| Compound | Functional | Interface energy [J/m²] |
|---|---|---|
| ErSi/Si (111), with interfacial Ge | r²SCAN | 0.87 |